Calculated properties

We ran SCAN+rVV10 on the (10$\bar{1}$0) facet of Ba-Pt-Al compound Ba$_2$Pt$_2$Al [R$\bar{3}$m, no. 166] (6.3 Å thick film) (remark: doubtful: it includes the strain energy of another functional's geometry) and found that its surface energy per unit area is 0.9 J/m^2.
When the (11$\bar{2}$0) facet of ZrNbW$_2$N$_4$ (zirconium niobium tungsten nitride) [P$\bar{6}$m2, no. 187] (7.3 Å thick film) is calculated with r2SCAN, the surface energy per unit area is 2.1 J/m^2.
We ran HSE06 on the (110) facet of Ba-Mg-Bi compound Ba$_2$MgBi$_2$ [Cmc2$_1$, no. 36] (9.6 Å thick film) and found that its surface energy per unit area is 0.6 J/m^2.
We ran HISS on the (110) facet of MoPt$_2$SiGe$_2$ [Pmc2$_1$, no. 26] (9.9 Å thick film) (remark: doubtful: it includes the strain energy of another functional's geometry) and found that its surface energy per unit area is 2.0 J/m^2.
When the (110) facet of RhSnTe (rhodium tin telluride) [P2$_1$/c, no. 14] (8.8 Å thick film) is calculated with r2SCAN+rVV10, the surface energy per unit area is 1.3 J/m^2.
When the (100) surface of NbCoAl [Pnma] (12.1 Å film) is calculated with MACE-MPA-0 (machine-learned potential), the surface energy per unit area is 2.2 J/m^2.
We ran HSE06 on the (001) facet of W-Pt compound WPt$_2$ [Cmcm, no. 63] (11.3 Å thick film) (remark: doubtful: it includes the strain energy of another functional's geometry) and found that its surface energy per unit area is 2.2 J/m^2.
We ran r2SCAN on the (100) facet of Y$_2$Sb (yttrium antimonide) [P4/nmm, no. 129] (8.8 Å thick film) and found that its surface energy per unit area is 1.0 J/m^2.
We ran PET-OMat-S (machine-learned potential) on the (110) surface of VMn2Ga [Fm-3m] (6.1 Å film) and found that its surface energy per unit area is 2.0 J/m^2.
We ran PET-OMAD-S (machine-learned potential) on the (010) facet of Mo-Ag compound Mo$_6$Ag [Fmmm, no. 69] (10.9 Å thick film) and found that its surface energy per unit area is 2.6 J/m^2.
We ran r2SCAN+SOC on the (11-20) surface of SrLaPt2P2 [P-3m1] (8.3 Å film) (remark: doubtful: it includes the strain energy of another functional's geometry) and found that its surface energy per unit area is 1.2 J/m^2.
We ran r2SCAN+SOC on the (001) facet of Nb$_2$B$_3$ (niobium boride) [Cmcm, no. 63] (6.2 Å thick film) (remark: doubtful: it includes the strain energy of another functional's geometry) and found that its surface energy per unit area is 3.2 J/m^2.
We ran HISS on the (10$\bar{1}$0) facet of Mn$_3$Cu$_4$Ge$_2$ (manganese copper germanide) [P$\bar{6}$2m, no. 189] (17.9 Å thick film) (remark: doubtful: it includes the strain energy of another functional's geometry) and found that its surface energy per unit area is 0.9 J/m^2.
We ran PET-OMat-S+D3(BJ) (machine-learned potential) on the (010) surface of MgVO3 [Cmcm] (20.3 Å film) and found that its surface energy per unit area is 1.0 J/m^2.
We ran PBEsol on the (100) facet of SrCd$_2$Ge$_2$ (strontium cadmium germanide) [I4/mmm, no. 139] (4.5 Å thick film) and found that its surface energy per unit area is 0.8 J/m^2.
We ran PBEsol on the (010) facet of Ga$_4$N$_2$PAs [Cm, no. 8] (3.5 Å thick film) and found that its surface energy per unit area is 0.3 J/m^2.